amorphous InGaZnO4 of low density (4.75 g/cm³), O atom (bonded to 4 In at 2.05 to 2.52 Å), defect-free, quenched sample 1 by r2SCAN with semicore states (remark: such values missed their lab check; a learned potential made the glass; the sign means little, as η is near 1) => ¹⁷O NMR quadrupolar coupling parameter C_Q -1.93 MHz